DFT results

| compound | space group | system | functional | result |
|---|---|---|---|---|
| tetragonal GeS5Sr4 | I4/m, no. 87 | - | PET-MAD-S 1.6 (machine-learned potential) | shear modulus (Hill average) 35.05 GPa; Young's modulus (Hill average) 86.13 GPa; elastic constant C11 113.7 GPa; elastic constant C12 27.13 GPa; elastic constant C13 17.26 GPa; elastic constant C33 125.6 GPa |
| tetragonal Cr2FeNi3 | P4/mmm, no. 123 | - | DFT-PBEsol | shear modulus (Hill average) 117.0 GPa; Young's modulus (Hill average) 302.7 GPa; elastic constant C11 486.2 GPa; elastic constant C12 52.75 GPa; elastic constant C13 185.6 GPa; elastic constant C33 376.1 GPa |
| hexagonal MgPd2Zr | P63/mmc, no. 194 | - | PET-OMAD-S (machine-learned potential) | shear modulus (Hill average) 39.12 GPa; Young's modulus (Hill average) 106.3 GPa; elastic constant C11 177.8 GPa; elastic constant C12 89.73 GPa; elastic constant C13 94.00 GPa; elastic constant C33 218.8 GPa |
| rhombohedral Ag3S3TaTe | R3m, no. 160 | - | MACE-MPA-0 (machine-learned potential) | shear modulus (Hill average) 9.70 GPa; Young's modulus (Hill average) 24.88 GPa; elastic constant C11 38.26 GPa; elastic constant C12 14.03 GPa; elastic constant C13 13.56 GPa; elastic constant C33 20.96 GPa |
| orthorhombic BeSeTe3Zn3 | Amm2, no. 38 | - | MACE-MPA-0+D3(BJ) (machine-learned potential) | shear modulus (Hill average) 24.44 GPa; Young's modulus (Hill average) 64.35 GPa; Poisson's ratio (Hill average) 0.317; longitudinal speed of sound in a polycrystal 4.085 km/s; transverse speed of sound in a polycrystal 2.117 km/s; elastic Debye temperature 240.0 K |
| trigonal Ba2PbS3 | P-3m1, no. 164 | - | WC | shear modulus (Hill average) 26.70 GPa; Young's modulus (Hill average) 68.17 GPa; elastic constant C11 84.15 GPa; elastic constant C12 28.14 GPa; elastic constant C13 40.01 GPa |
| NiPtAgCuAl4 | Pmm2 | - | SevenNet-l3i5 (machine-learned potential) | shear modulus (Hill average) 14.81 GPa; Young's modulus (Hill average) 42.60 GPa; Poisson's ratio (Hill average) 0.438; longitudinal speed of sound in a polycrystal 4.205 km/s; transverse speed of sound in a polycrystal 1.395 km/s; elastic Debye temperature 193.6 K |
| cubic CdCu7 | Fm-3m, no. 225 | - | PET-OMAD-S (machine-learned potential) | shear modulus (Hill average) 47.79 GPa; Young's modulus (Hill average) 128.5 GPa; elastic constant C11 169.8 GPa; elastic constant C12 121.4 GPa; elastic constant C44 75.23 GPa; Poisson's ratio (Hill average) 0.344 |
| hexagonal Hg3Ni2Zr | P6/mmm, no. 191 | - | PET-OMat-S (machine-learned potential) | shear modulus (Hill average) 29.58 GPa; Young's modulus (Hill average) 81.50 GPa; elastic constant C11 142.3 GPa; elastic constant C12 111.3 GPa; elastic constant C13 81.17 GPa; elastic constant C33 168.6 GPa |
| LuBiO3 | R3c | - | PBEsol+D3(BJ) | shear modulus (Hill average) 46.46 GPa; Young's modulus (Hill average) 123.9 GPa; elastic constant C11 230.8 GPa; elastic constant C12 139.7 GPa; elastic constant C13 84.14 GPa; elastic constant C33 127.2 GPa |
| monoclinic CdHg4Se3Te2 | Cm, no. 8 | - | MACE-MPA-0 (machine-learned potential) | shear modulus (Hill average) 13.63 GPa; Young's modulus (Hill average) 36.44 GPa; Poisson's ratio (Hill average) 0.337; longitudinal speed of sound in a polycrystal 2.815 km/s; transverse speed of sound in a polycrystal 1.395 km/s; elastic Debye temperature 144.8 K |
| triclinic Au3O6Sc | P-1, no. 2 | - | DFT (r2SCAN) | shear modulus (Hill average) 39.99 GPa; Young's modulus (Hill average) 107.7 GPa; Poisson's ratio (Hill average) 0.347; longitudinal speed of sound in a polycrystal 4.358 km/s; transverse speed of sound in a polycrystal 2.112 km/s |
| cubic Ba4LiO12Ta3 | Im-3m, no. 229 | - | SevenNet-0 (machine-learned potential) | shear modulus (Hill average) 78.22 GPa; Young's modulus (Hill average) 194.9 GPa; elastic constant C11 225.4 GPa; elastic constant C12 78.82 GPa; elastic constant C44 81.68 GPa; Poisson's ratio (Hill average) 0.246 |
| CsMg2Cd2As3 | Pmmm | - | SevenNet-l3i5 (machine-learned potential) | shear modulus (Hill average) 11.20 GPa; Young's modulus (Hill average) 28.53 GPa; Poisson's ratio (Hill average) 0.274; longitudinal speed of sound in a polycrystal 2.792 km/s; transverse speed of sound in a polycrystal 1.557 km/s; elastic Debye temperature 169.2 K |
| cubic IrNi7 | Fm-3m, no. 225 | - | MACE-MPA-0 (machine-learned potential) | shear modulus (Hill average) 104.5 GPa; Young's modulus (Hill average) 272.6 GPa; elastic constant C11 321.2 GPa; elastic constant C12 188.0 GPa; elastic constant C44 141.3 GPa; Poisson's ratio (Hill average) 0.304 |
| monoclinic Ga3Ru7 | C2/m, no. 12 | lattice parameters set to Fe7Ga3 values | MACE-MPA-0 (machine-learned potential) | shear modulus (Hill average) 96.95 GPa; Young's modulus (Hill average) 273.7 GPa; Poisson's ratio (Hill average) 0.412; longitudinal speed of sound in a polycrystal 7.253 km/s; transverse speed of sound in a polycrystal 2.810 km/s; elastic Debye temperature 409.8 K |